Simulation summary

According to r2SCAN, Mg$_2$Ge in Pnma has an average Bader charge of Mg of 1.54 e and an average Bader charge of Ge of -3.08 e.
According to r2SCAN+rVV10, PdSnSe$_4$ in C2/m has an average Bader charge of Pd of 0.33 e, an average Bader charge of Sn of 1.34 e and an average Bader charge of Se of -0.42 e.
According to r2SCAN, VCr$_2$ in Cmcm has an average Bader charge of V of 0.46 e and an average Bader charge of Cr of -0.23 e.
At the r2SCAN level, Ca2Ni4Ga3Sn in P-4m2 shows an average Bader charge of Ca of 1.41 e, an average Bader charge of Ni of -0.62 e, an average Bader charge of Ga of -0.11 e and an average Bader charge of Sn of -0.03 e.
At the r2SCAN+rVV10 level, RbNaCd$_3$S$_4$ in Cm shows an average Bader charge of Rb of 0.83 e, an average Bader charge of Na of 0.84 e, an average Bader charge of Cd of 0.90 e and an average Bader charge of S of -1.10 e.
At the r2SCAN level, Ti2CoPt in P2/m shows an average Bader charge of Ti of 1.38 e, an average Bader charge of Co of -1.23 e and an average Bader charge of Pt of -1.52 e.
At the r2SCAN level, Pd$_4$Ag in Immm shows an average Bader charge of Pd of -0.03 e and an average Bader charge of Ag of 0.14 e.
According to r2SCAN, Ca$_2$NiCuSn$_4$ in Amm2 has an average Bader charge of Ca of 1.41 e, an average Bader charge of Ni of -0.65 e, an average Bader charge of Cu of -0.52 e and an average Bader charge of Sn of -0.41 e.
According to r2SCAN, MgRh$_2$Ga in P4/mmm has an average Bader charge of Mg of 1.60 e, an average Bader charge of Rh of -1.04 e and an average Bader charge of Ga of 0.47 e.
At the r2SCAN level, Sr3Pd2Ag4 in C2/m shows an average Bader charge of Sr of 1.40 e, an average Bader charge of Pd of -0.95 e and an average Bader charge of Ag of -0.58 e.
According to r2SCAN+rVV10, USr$_2$Rb$_2$S$_6$ in C2/m has an average Bader charge of Rb of 0.82 e, an average Bader charge of Sr of 1.52 e, an average Bader charge of U of 2.22 e and an average Bader charge of S of -1.15 e.
At the r2SCAN level, La$_8$PdPt$_5$ in I$\bar{4}$ shows an average Bader charge of La of 1.38 e, an average Bader charge of Pd of -1.58 e and an average Bader charge of Pt of -1.89 e.
According to r2SCAN+rVV10, SnSbSe in R$\bar{3}$m has an average Bader charge of Sn of 0.78 e, an average Bader charge of Sb of -0.05 e and an average Bader charge of Se of -0.73 e.
At the r2SCAN level, Zr$_3$Rh$_7$Si$_4$ in C2/m shows an average Bader charge of Zr of 1.76 e, an average Bader charge of Rh of -0.98 e and an average Bader charge of Si of 0.40 e.
At the r2SCAN+rVV10 level, CH$_5$MnO$_4$P in Pnma shows an average Bader charge of Mn of 1.57 e, an average Bader charge of H of 0.28 e, an average Bader charge of C of -0.73 e, an average Bader charge of P of 3.67 e and an average Bader charge of O of -1.48 e.
At the r2SCAN level, Sr$_2$PdAu$_3$Sn$_4$ in P$\bar{4}$m2 shows an average Bader charge of Sr of 1.45 e, an average Bader charge of Pd of -0.72 e, an average Bader charge of Au of -1.09 e and an average Bader charge of Sn of 0.27 e.
At the r2SCAN level, La$_2$Pt$_4$CuSn$_3$ in P$\bar{4}$m2 shows an average Bader charge of La of 1.67 e, an average Bader charge of Pt of -1.24 e, an average Bader charge of Cu of 0.09 e and an average Bader charge of Sn of 0.50 e.
At the r2SCAN level, ordered Rb$_{0.25}$K$_{0.75}$F in Cmmm shows an average Bader charge of Rb of 0.88 e, an average Bader charge of K of 0.87 e and an average Bader charge of F of -0.87 e.
According to r2SCAN+rVV10, CaLaAgSe$_2$S in Cmcm has an average Bader charge of Ag of 0.14 e, an average Bader charge of Ca of 1.55 e, an average Bader charge of La of 1.82 e, an average Bader charge of Se of -1.15 e and an average Bader charge of S of -1.20 e.
According to r2SCAN, Zr$_4$Co$_3$Cu in Pmm2 has an average Bader charge of Zr of 1.36 e, an average Bader charge of Co of -1.40 e and an average Bader charge of Cu of -1.23 e.
According to r2SCAN+U+rVV10, Cu(NH$_3$)$_2$CO$_3$ in P2$_1$/c has an average Bader charge of Cu of 1.12 e, an average Bader charge of C of 2.34 e, an average Bader charge of O of -1.26 e, an average Bader charge of N of -1.18 e and an average Bader charge of H of 0.45 e.
At the r2SCAN+rVV10 level, KTl2YBr6 in R3 shows an average Bader charge of K of 0.84 e, an average Bader charge of Tl of 0.71 e, an average Bader charge of Y of 2.10 e and an average Bader charge of Br of -0.73 e.
At the r2SCAN level, FeNi$_{12}$Sb$_3$ in P4/mmm shows an average Bader charge of Fe of 0.54 e, an average Bader charge of Ni of -0.12 e and an average Bader charge of Sb of 0.31 e.
At the r2SCAN level, BaTaN$_2$ in Cmce shows an average Bader charge of Ba of 1.38 e, an average Bader charge of Ta of 2.03 e and an average Bader charge of N of -1.70 e.